ωB97X-D3(BJ) run on gaseous W(CO)5(NCMe), name: (acetonitrile)pentacarbonyltungsten finished: q_Hirshfeld(W) = 0.03 e, least positive Hirshfeld partial charge among the CO ligands = -0.11 e, most positive Hirshfeld charge on a single CO ligand = -0.03 e, Hirshfeld charge on the acetonitrile ligand = 0.21 e
ωB97X-D3(BJ) run on gaseous WO2(OMe)⁻, singlet, anion of: methoxodioxotungsten finished: q_Hirshfeld(W) = 0.24 e, q_Hirshfeld of each terminal O on the central W = -0.49 e, q_Hirshfeld(OMe) = -0.27 e
ωB97X-D3(BJ) run on gaseous W(vinyl)F5, name: pentafluoro(vinyl)tungsten finished: q_Hirshfeld(W) = 0.93 e, q_Hirshfeld(vinyl) = -0.07 e, Hirshfeld q_min(F) = -0.20 e, highest Hirshfeld charge on any F atom = -0.17 e
ωB97X-D3(BJ) run on gaseous WO2Me2⁻, doublet, anion of: dimethyldioxotungsten finished: q_Hirshfeld(W) = 0.50 e, Hirshfeld atomic charge of each O = -0.49 e, net charge on each methyl ligand from Hirshfeld population analysis = -0.26 e, Hirshfeld ρ_s(W) = 0.83, Hirshfeld spin population per O atom = 0.01, Hirshfeld spin population ρ_spin of each coordinated methyl group = 0.07